BiN2Y3 (Immm) was studied in r²SCAN, where its calculated E_gap equals 0.00 eV.